{"compound": "Al_Ga with added F near the a-Al2O3/a-InGaZnO4 interface", "system": "in the amorphous InGaZnO4, 2.2 Å away from interface 1", "method": "HISS", "remark": "one site in one model; an unsure charge correction; not checked against measurements", "energy released on binding a free F atom, with the Fermi level at the conduction-band minimum of amorphous InGaZnO4 [eV]": 4.25}
{"compound": "near-interface N_O with added F in a-SiO2/a-InGaZnO4 (model 2)", "system": "in the amorphous InGaZnO4, 6.4 Å away from interface 1", "method": "HISS", "remark": "one site in one model; includes a wider rearrangement of the stack; not checked against measurements", "Eb(F) at constant q = +2 (vs. free F atom, Eb > 0 means bound) [eV]": 2.63, "Eb(F) at constant q = 0 (vs. free F atom, Eb > 0 means bound) [eV]": 2.94}